Calculations on orthorhombic PuPdTlS₃ (Cmcm) with DFT-HSE06 yield a calculated least direct gap of 0.87 eV. With DFT-HSE06, we obtain for monoclinic ThTl₂Li₂S₄ (C2/m) a calculated least direct gap of 2.84 eV, a calculated band gap with spin-orbit coupling of 2.47 eV and a calculated least direct gap with spin-orbit coupling of 2.75 eV. With DFT-HSE06, we obtain for ZrS2IBr (P-1) a calculated least direct gap of 2.27 eV, a calculated band gap with spin-orbit coupling of 2.16 eV and a calculated least direct gap with spin-orbit coupling of 2.24 eV. Calculations on orthorhombic RuZnCsF₆ (Imma) with DFT-HSE06 yield a calculated least direct gap of 2.68 eV.